DFT results

ScB4 (scandium boride) (#127) / DFT-r2SCAN / resistivity times mean free path along worst axis 38.0 ×10⁻¹⁶ Ω m²
IrAg2Sn8 (P-1) / DFT-r2SCAN / resistivity times mean free path along worst axis 32.5 ×10⁻¹⁶ Ω m²
intermetallic Sr2Al3Sn (#166) / DFT-r2SCAN / resistivity times mean free path along worst axis 17.9 ×10⁻¹⁶ Ω m²
Pt2AuGe4 (platinum gold germanide) (#12) / DFT-r2SCAN / resistivity times mean free path along worst axis 29.4 ×10⁻¹⁶ Ω m²
intermetallic Sc3Ru2Ir (#164) / DFT-r2SCAN / resistivity times mean free path along worst axis 9.02 ×10⁻¹⁶ Ω m²
VCrRh6 (P-6m2) / DFT-r2SCAN / resistivity times mean free path along worst axis 12.1 ×10⁻¹⁶ Ω m²
Hf3TiZn4 (P4/mmm) / DFT-r2SCAN / resistivity times mean free path along worst axis 46.3 ×10⁻¹⁶ Ω m²
MgPd2Al2 (P4/mbm) / DFT-r2SCAN / resistivity times mean free path along worst axis 19.0 ×10⁻¹⁶ Ω m²
intermetallic La4Ag2Au3 (#12) / DFT-r2SCAN / resistivity times mean free path along worst axis 26.7 ×10⁻¹⁶ Ω m²
ScCo4P2 (scandium cobalt phosphide) (#136) / DFT-r2SCAN / resistivity times mean free path along worst axis 32.3 ×10⁻¹⁶ Ω m²
intermetallic TaIr3 (#194) / DFT-r2SCAN / resistivity times mean free path along worst axis 15.9 ×10⁻¹⁶ Ω m²
intermetallic CaPd4In2Al (#166) / DFT-r2SCAN / resistivity times mean free path along worst axis 18.9 ×10⁻¹⁶ Ω m²
LuGa (Cmcm) / DFT-r2SCAN / resistivity times mean free path along worst axis 24.3 ×10⁻¹⁶ Ω m² / spin polarisation of current 31 %
La2NiPd3Ge4 (lanthanum nickel palladium germanide) (#115) / DFT-r2SCAN / resistivity times mean free path along worst axis 29.5 ×10⁻¹⁶ Ω m²
Mg3WRh4 (I4/mmm) / DFT-r2SCAN / resistivity times mean free path along worst axis 31.2 ×10⁻¹⁶ Ω m²
intermetallic Sc2HfNi3 (#65) / DFT-r2SCAN / resistivity times mean free path along worst axis 10.9 ×10⁻¹⁶ Ω m²
Hf3PtAl3Si2 (hafnium platinum aluminum silicide) (#189) / DFT-r2SCAN / resistivity times mean free path along worst axis 20.8 ×10⁻¹⁶ Ω m²
Ba2Pd5Sn3 (Ibam) / DFT-r2SCAN / resistivity times mean free path along worst axis 30.7 ×10⁻¹⁶ Ω m²
intermetallic YFe2Al (#51) / DFT-r2SCAN / resistivity times mean free path along worst axis 27.5 ×10⁻¹⁶ Ω m² / spin polarisation of current 61 %
Sc2PtAl (Pmm2) / DFT-r2SCAN / resistivity times mean free path along worst axis 59.3 ×10⁻¹⁶ Ω m²
Ni3IrSi2 (nickel iridium silicide) (#26) / DFT-r2SCAN / resistivity times mean free path along worst axis 46.3 ×10⁻¹⁶ Ω m²
intermetallic MgAg8Al2 (#12) / DFT-r2SCAN / resistivity times mean free path along worst axis 13.6 ×10⁻¹⁶ Ω m²
La3Ni2As2N3 (#139) / DFT-r2SCAN / resistivity times mean free path along worst axis 150 ×10⁻¹⁶ Ω m²
Sc3Au4Si4 (Immm) / DFT-r2SCAN / resistivity times mean free path along worst axis 68.8 ×10⁻¹⁶ Ω m²